DFT results

* amorphous InGaZnO4 with a low mass density of 5.24 g cm⁻³, O atom (bonded to 2 In and 1 Zn; 3.55 Å from the defect) at interstitial H (charge -1; as a hydroxyl; nearest metals Ga at 2.5 Å, Zn at 2.5 Å, In at 2.7 Å, Zn at 3.0 Å and In at 3.1 Å): r2SCAN meta-GGA (remark: not checked against measurements; a learned potential made the glass; it may ionize in a larger cell; metals trap two of the electrons, and in HSE06 such forms are almost never as stable as charge +1; includes a lasting rearrangement of the glass; without the cell's charged background, about 0.2 eV higher per unit of positive charge; with the core hole its sign may differ) O 1s binding energy shift without final-state effects, relative to the O average in the defect-free film 0.08 eV, initial-state O 1s core-level binding energy shift relative to the same atom in the defect-free structure -0.12 eV